Computed values

Ru(acac)2(CO)2 adsorbed on Ru(10-15) precovered with 5.9 Al per nm², 1.69 nm² cell, acac: acetylacetonate by optB88-vdW//rev-vdW-DF2 (remark: the same calculation in rev-vdW-DF2 missed its lab check on clean surfaces) => adsorption energy, with more negative values meaning stronger binding -4.59 eV
hexagonal BN, Al_{B}-N_{B} pair, at the measured lattice, charge +2, atom: N with 3 N at 1.31 to 1.37 Å, part of the defect by r2SCAN => ground-state Bader charge of N 0.07 e
a 2-atom Mo cluster on bare monoclinic WO3(001), lowest form found, unreacted with the surface by r2SCAN+rVV10 (remark: this method missed its lab check; an atom lies within the surface; may include a change of the surface itself; rests on an intact structure that is metastable against reacting with the surface) => Eb/n relative to isolated adatoms (positive = attractive) -0.43 eV, energy cost of splitting off one atom as an isolated adatom -0.85 eV
the reaction C2H2* → CHC* + H* on Al-terminated NiAl(100) by RPBE//rev-vdW-DF2 => forward activation barrier from the adsorbed reactant 1.54 eV, transition-state energy referenced to the vapour-phase reactant -0.99 eV
gaseous benzotriazole by G0W0@ωB97X-D3(BJ)//ωB97X-D3(BJ) => negative of the energy of occupied level 1 relative to vacuum, counted from the highest, degenerate levels grouped 9.0 eV, negative of the energy of occupied level 2 relative to vacuum, counted from the highest, degenerate levels grouped 9.3 eV, negative of the energy of occupied level 3 relative to vacuum, counted from the highest, degenerate levels grouped 10.3 eV, negative of the energy of occupied level 4 relative to vacuum, counted from the highest, degenerate levels grouped 11.5 eV, negative of the energy of occupied level 5 relative to vacuum, counted from the highest, degenerate levels grouped 12.2 eV, negative of the energy of occupied level 6 relative to vacuum, counted from the highest, degenerate levels grouped 12.6 eV
a-InGaZnO (In:Ga:Zn = 5:1:3), In atom (bonded to 5 O; 2.30 Å from the defect) at an O vacancy (charge +2; the missing O was bonded to 2 In and 2 Zn; nearest metals In at 2.3 Å, In at 2.5 Å, Zn at 2.5 Å, Zn at 2.7 Å and Zn at 2.8 Å) by HSE06 on r2SCAN geometries (remark: such values missed their lab check, which had only other elements; a learned potential made the glass; includes a lasting rearrangement of the glass; the sign means little, as η is near 1) => QCC C_Q for In-115 202 MHz
bare hexagonal La2O3(0001), ordered monolayer of the thiol C6H6S (R-SH → RS* + H*, R = phenyl, H* on a surface anion), 4.99 molecules per nm², 2 per cell by rev-vdW-DF2 (remark: this kind of calculation missed its lab check; such changes were mostly too negative; includes a rearrangement of the surface) => work function shift relative to the uncoated surface, from the vacuum potential step in the absence of band bending 0.08 eV
NH₂/NH-terminated β-Si₃N₄(0001) with 6.0 NH₂ nm⁻² and 6.0 NH nm⁻², C atom (in C8H8O2Ru; bonded to H, 2 C and Ru; C-C 1.42 to 1.43 Å, C-Ru 2.16 Å; one of 2 alike) of the adsorbed product of the step Ru(chd)(CO)3 → Ru(chd)(CO)2* + CO (chd = 1,3-cyclohexadiene), coverage 0.67 per nm² by HSE06 ΔSCF on r2SCAN+rVV10 geometries (remark: not checked against measurements; the product may have lower forms) => core-level C 1s binding-energy shift (relative to C bonded to H, 2 C and Ru in gaseous Ru(chd)(CO)3, C-C 1.43 to 1.51 Å, C-Ru 2.22 Å) -1.15 eV